HfScAu8Zn2 [P-1, No. 2] | HSE12s | D(E) averaged from about 0.4 eV below to about 0.4 eV above E_F 0.289 states/eV per atom
Mg5ZnTe6 [P-31m, No. 162] | PBEsol | E_f -0.71 eV atom⁻¹